{"formula": "Ni2Mn (001)", "sg": "No. 141", "case": "d_slab = 5.4 Å", "xc": "PBEsol+SOC", "specific surface energy [J m-2]": 2.4}
{"formula": "VTaN (11-20)", "sg": "No. 156", "case": "d_slab = 7.5 Å", "xc": "r2SCAN+SOC", "remark": "doubtful: it includes the strain energy of another functional's geometry", "specific surface energy [J m-2]": 3.0}
{"formula": "Cu4NiCo (11-20)", "sg": "No. 156", "case": "d_slab = 6.2 Å", "xc": "GGA-PBEsol", "specific surface energy [J m-2]": 2.2}
{"formula": "W3Mo", "sg": "P4/nmm", "case": "(100) surface, 4.7 Å film", "xc": "r²SCAN", "specific surface energy [J m-2]": 4.2}
{"formula": "FeTi4 (100)", "sg": "No. 87", "case": "d_slab = 10.6 Å", "xc": "HSE", "remark": "doubtful: it includes the strain energy of another functional's geometry", "specific surface energy [J m-2]": 2.6}
{"formula": "NbLi2F6 (11-20)", "sg": "No. 162", "case": "d_slab = 9.9 Å", "xc": "r2SCAN+rVV10", "remark": "doubtful: it includes the strain energy of another functional's geometry", "specific surface energy [J m-2]": 1.2}
{"formula": "Au5Ti3 (110)", "sg": "No. 123", "case": "d_slab = 9.6 Å", "xc": "GGA-PBEsol", "specific surface energy [J m-2]": 1.4}
{"formula": "Hf6CN5 (010)", "sg": "No. 65", "case": "d_slab = 20.4 Å", "xc": "GGA-PBEsol", "specific surface energy [J m-2]": 1.5}
{"formula": "PbSbO2I", "sg": "P21/m", "case": "(010) surface, 10.6 Å film", "xc": "MS0", "remark": "doubtful: it includes the strain energy of another functional's geometry", "specific surface energy [J m-2]": 0.3}
{"formula": "SnAg2Se3 (010)", "sg": "No. 36", "case": "d_slab = 7.3 Å", "xc": "PET-OMat-S (machine-learned potential)", "specific surface energy [J m-2]": 0.1}
{"formula": "CuRh3 (11-20)", "sg": "No. 166", "case": "d_slab = 4.0 Å", "xc": "r2SCAN+SOC", "remark": "doubtful: it includes the strain energy of another functional's geometry", "specific surface energy [J m-2]": 2.4}
{"formula": "Pd3Ag4", "sg": "Immm", "case": "(100) surface, 4.2 Å film", "xc": "HSEsol", "remark": "doubtful: it includes the strain energy of another functional's geometry", "specific surface energy [J m-2]": 1.4}
{"formula": "Be2SrN2 (101)", "sg": "No. 140", "case": "d_slab = 8.9 Å", "xc": "r2SCAN+rVV10", "specific surface energy [J m-2]": 1.5}
{"formula": "Sn2Ti3N5 (100)", "sg": "No. 12", "case": "d_slab = 15.0 Å", "xc": "GGA-PBEsol", "specific surface energy [J m-2]": -0.7}
{"formula": "IrY3 (010)", "sg": "No. 62", "case": "d_slab = 13.8 Å", "xc": "r2SCAN+SOC", "remark": "doubtful: it includes the strain energy of another functional's geometry", "specific surface energy [J m-2]": 1.0}
{"formula": "Mo2WTa (010)", "sg": "No. 44", "case": "d_slab = 4.5 Å", "xc": "r²SCAN", "specific surface energy [J m-2]": 3.1}
{"formula": "CoIrMo2 (110)", "sg": "No. 123", "case": "d_slab = 3.8 Å", "xc": "PET-OMat-S (machine-learned potential)", "specific surface energy [J m-2]": 2.8}
{"formula": "stannite-type InZn2CuS4 (100)", "case": "d_slab = 8.1 Å", "xc": "HSE", "remark": "doubtful: it includes the strain energy of another functional's geometry", "specific surface energy [J m-2]": 1.0}
{"formula": "InZnF6 (11-20)", "sg": "No. 148", "case": "d_slab = 5.3 Å", "xc": "r2SCAN+rVV10+SOC", "remark": "doubtful: it includes the strain energy of another functional's geometry", "specific surface energy [J m-2]": 0.6}
{"formula": "VZnAgO4 (100)", "sg": "No. 82", "case": "d_slab = 5.1 Å", "xc": "r²SCAN", "specific surface energy [J m-2]": 0.5}
{"formula": "RuLaNAs (100)", "sg": "No. 129", "case": "d_slab = 6.1 Å", "xc": "BLYP", "remark": "doubtful: it includes the strain energy of another functional's geometry", "specific surface energy [J m-2]": 1.0}
{"formula": "Cs2KCrBr6", "sg": "Fm-3m", "case": "(110) surface, 11.8 Å film", "xc": "HSE", "specific surface energy [J m-2]": 0.2}
{"formula": "Ti3PN (110)", "sg": "No. 63", "case": "d_slab = 12.1 Å", "xc": "LDA", "remark": "doubtful: it includes the strain energy of another functional's geometry", "specific surface energy [J m-2]": 2.8}
{"formula": "Pd2AsSe (001)", "sg": "No. 14", "case": "d_slab = 8.5 Å", "xc": "AM05", "remark": "doubtful: it includes the strain energy of another functional's geometry", "specific surface energy [J m-2]": 1.0}
{"formula": "CuCo4 (10-11)", "sg": "No. 166", "case": "d_slab = 4.2 Å", "xc": "GGA-PBEsol", "specific surface energy [J m-2]": 2.8}
{"formula": "Pb3MgS3Se (010)", "sg": "No. 8", "case": "d_slab = 8.2 Å", "xc": "HISS", "remark": "doubtful: it includes the strain energy of another functional's geometry", "specific surface energy [J m-2]": 0.3}
{"formula": "GaCaLiF6 (11-20)", "sg": "No. 149", "case": "d_slab = 7.6 Å", "xc": "PET-MAD-S 1.6+D3(BJ) (machine-learned potential)", "specific surface energy [J m-2]": 0.9}
{"formula": "Y3RuAu2", "sg": "P4/mmm", "case": "(110) surface, 9.8 Å film", "xc": "vdW-DF2", "remark": "doubtful: it includes the strain energy of another functional's geometry", "specific surface energy [J m-2]": 1.0}
{"formula": "Pb3S2Se (010)", "sg": "No. 71", "case": "d_slab = 12.0 Å", "xc": "LDA", "remark": "doubtful: it includes the strain energy of another functional's geometry", "specific surface energy [J m-2]": 0.3}
{"formula": "InAg2Ca (110)", "sg": "No. 225", "case": "d_slab = 4.9 Å", "xc": "GGA-PBEsol", "specific surface energy [J m-2]": 0.7}
{"formula": "In2O3", "sg": "C2/m", "case": "(001) surface, 13.2 Å film", "xc": "SevenNet-0 (machine-learned potential)", "specific surface energy [J m-2]": 0.7}
{"formula": "Sn6GaBa2 (110)", "sg": "No. 225", "case": "d_slab = 14.4 Å", "xc": "r²SCAN", "specific surface energy [J m-2]": 0.4}